Simulation summary

crystal; symmetry; system; functional; remark; result; experimental value
ordered Cd0.2Hg0.4Zn0.4Te; I-4m2; -; DSH; -; calculated energy gap 1.19 eV; -
Ta3MoZn2C2; P3m1; -; DFT-PBEsol; -; resistivity ρ at 300 K 39.2 μΩ cm; -
C3BrN; P2_1/m; -; PBEsol+D3; -; formation enthalpy 0.81 eV atom⁻¹; -
Au2CdGeTe4; I-42m; using the Au2CdSiTe4 cell parameters; DFT (r2SCAN); without LO-TO splitting; highest phonon wavenumber at q = 0 (without LO–TO splitting) 216 cm⁻¹; -
ordered In0.5Ga0.5S; P2_1/m; biaxially strained by +2.4% in the (010) plane, cell otherwise fixed; r2SCANh; -; calculated lowest direct bandgap 2.094 eV; -
Cs2SiCl5I; I4mm; -; hybrid DFT (HSE06); -; "elastic stiffness c13 5.51 GPa; elastic stiffness c33 10.87 GPa; elastic stiffness c44 5.08 GPa; Poisson's ratio from the Hill-averaged bulk and shear moduli 0.263; longitudinal sound velocity v_l (polycrystalline) 2.159 km/s; transverse elastic wave velocity in the polycrystal 1.224 km/s"; -
Zr4CdAg; P4/mmm; -; optB86b-vdW; doubtful: it includes the strain energy of another functional's geometry; formation enthalpy -0.12 eV atom⁻¹; -
Heusler TaNi2Al; -; -; hybrid DFT (HSE06); -; cell volume per atom 13.1 A^3/atom; -
LiCa2NSe; P4/mmm; -; DD-RSH-CAM; -; calculated energy gap 2.28 eV; -
Pt3ZrS5Te3; P3m1; -; rVV10; without LO-TO splitting; highest phonon wavenumber at q = 0 (without LO–TO splitting) 298 cm⁻¹; -
Fr2KYI6; Fm-3m; -; DFT (r2SCAN); -; "lattice parameter a 12.70 Å; density 4.330 g cm⁻³; avg. NN distance r_NN 3.341 Å"; -
Hf2Sn; I4/mcm; -; DFT (r2SCAN); -; "density 11.93 g cm⁻³; avg. NN distance r_NN 2.872 Å; lattice parameter a 6.886 Å; unit cell dimension c 5.587 Å; average nearest-neighbor distance at the 10-coordinate Sn site 2.937 Å"; -
Sc2YAl2N5; R3m; -; PET-OMAD-S (machine-learned potential); -; bulk modulus B_0 202 GPa; -
Al2S2Se; Cc; -; PET-OMat-S (machine-learned potential); -; cell volume per atom 24.0 A^3/atom; -
Na2CdSiS3Te; Cm; -; DFT-PBEsol; without LO-TO splitting; highest phonon wavenumber at q = 0 (without LO–TO splitting) 533 cm⁻¹; -
Mo2RuNi; I4/mmm; -; DFT (r2SCAN); -; "lattice parameter a 3.802 Å; unit cell dimension c 7.599 Å; density 10.63 g cm⁻³; avg. NN distance r_NN 2.688 Å"; -
ordered Hf0.5Zr0.5WGe; I4mm; -; DFT-PBEsol; -; "average DOS within approximately ±0.2 eV of the Fermi level 0.474 states/eV per atom; Voigt–Reuss–Hill shear modulus 44.97 GPa; Hill Young's modulus E_H 124.7 GPa; elastic stiffness c11 199.2 GPa; elastic stiffness c12 195.2 GPa; elastic stiffness c13 130.4 GPa"; -
WPdNi4; F-43m; -; DFT (LDA); -; cell volume per atom 11.4 A^3/atom; -
ordered HfSi0.5Ge0.5; Amm2; -; DFT (r2SCAN); doubtful; average band velocity magnitude at E_F 4.786 10⁵ m/s; -
Lu2SSeH2; P-3m1; -; MACE-MPA-0+D3(BJ) (machine-learned potential); -; bulk modulus B_0 99 GPa; -
Ir5Tl; Cmmm; on the lattice of Pt5Tl; hybrid DFT (HSE06); -; calculated energy gap 0.00 eV; -
Li8Al; I4/mmm; using the Ag8Al cell parameters; DFT-PBEsol; without LO-TO splitting; highest phonon wavenumber at q = 0 (without LO–TO splitting) 383 cm⁻¹; -
SrYAl4; F-43m; -0.5% isotropic strain within the (110) plane; hybrid DFT (HSE06); -; calculated energy gap 0.00 eV; -
3R-WS2; R3m; under uniaxial strain of +1% in the [11-20] direction, other dimensions fixed; HSE06+D3(BJ); -; calculated energy gap 1.52 eV; unstrained WS2 (3R, R3m): optical gap 2.07 eV
AgCuGa4; P4/mmm; -; hybrid DFT (HSE06); -; average DOS within approximately ±0.4 eV of the Fermi level 0.255 states/eV per atom; -
Rb2ZrCl2Br4; C2/m; uniaxial strain ε = +2% along [010]; DFT-PBEsol; -; "strain energy E_s 0.843 meV atom⁻¹; stress along the uniaxial loading direction (positive for tension) 0.409 GPa"; -
W2CSi; Pmm2; -; HSE12+SOC; -; cell volume per atom 12.9 A^3/atom; -
SrSn4Se5; Immm; -3% uniaxial strain along [010]; PET-OMAD-S (machine-learned potential); -; "strain energy E_s 10.72 meV atom⁻¹; stress along the uniaxial loading direction (positive for tension) -4.482 GPa"; -
ordered In0.5Ga0.25Al0.25As; R3m; -; DFT-PBEsol; without LO-TO splitting; highest phonon wavenumber at q = 0 (without LO–TO splitting) 355 cm⁻¹; -
TiRu2RhAl2; P2/m; -; HISS; -; cell volume per atom 13.4 A^3/atom; -
CrCu3Te3Se; R3m; -; DFT (r2SCAN); -; formation enthalpy -0.21 eV atom⁻¹; -
ZrTeHBr; R3m; using the ZrTeHI cell parameters; SevenNet-0+D3(BJ) (machine-learned potential); without LO-TO splitting; highest phonon wavenumber at q = 0 (without LO–TO splitting) 1034 cm⁻¹; -